Calculated properties

At the transition-state theory on optB88-vdW//r²SCAN+rVV10 level, ZrCl4 adsorbed on a full inhibitor layer of butanethiol (bound by BuSH + OH* → C4H9S* + H2O; 3.3 per nm²) on amorphous HfO2 with 6.7 OH per nm² (1.19 nm² cell) (remark: not checked against measurements; one patch of a glass that a learned potential made; with estimated vibrations) shows a Arrhenius activation energy of molecular desorption (250 °C) of 1.56 eV, a log10 of the rate constant of molecular desorption in s⁻¹ (150 °C) of 0.5, a log10 of the rate constant of molecular desorption in s⁻¹ (250 °C) of 4.1 and a log10 of the rate constant of molecular desorption in s⁻¹ (350 °C) of 6.5.